Computed values

1. orthorhombic ordered Ga₀.₅Al₀.₅As (Pca2₁, No. 29): HSE calculated minimum direct band gap 2.05 eV, calculated band gap with SOC 1.92 eV
2. monoclinic ReLaBa₂O₆ (C2/m, No. 12): r²SCAN B0 132 GPa
3. triclinic MoK₂TeF₁₂ (P1, No. 1): r2SCAN+rVV10 calculated band-gap energy 2.08 eV
4. monoclinic LiBiO₄H₂ (Pm, No. 6): r2SCAN+rVV10 V/N 10.3 Å³ per atom